Simulation summary

Within OFR2, D03 Mn₃Ga is found to have a volume of 12.0 Å³/atom.
Cs2Cd2InAlTe6 (C2) was studied in HSE06, where its formation energy equals -0.81 eV/atom.
Zn2TiGeN4 (I-4) was studied in TASK, where its theoretical band gap equals 3.23 eV.
HgBe₄Te₅ (mercury beryllium telluride) (I4̄m2) was studied in r²SCAN, where its formation energy equals -0.38 eV/atom.
Bi₂SeS₂ (R3̄m) was studied in r2SCAN+rVV10, where its bulk modulus equals 35 GPa.
Within r²SCAN, Sc₂NbB₅ (scandium niobium boride) (Pmma) is found to have a bulk modulus of 218 GPa.
Within r²SCAN, the (100) surface of InZrF5 (Cmce) is found to have an ionization potential of 5.91 eV.
Ca₃AlGeTe₂ (R3m) was studied in r2SCAN+rVV10, where its density equals 4.03 g/cm³, its energy above competing phases equals 74 meV/atom, its cohesive energy equals 4.05 eV/atom and its states at Fermi level equals 0.17 per eV per atom.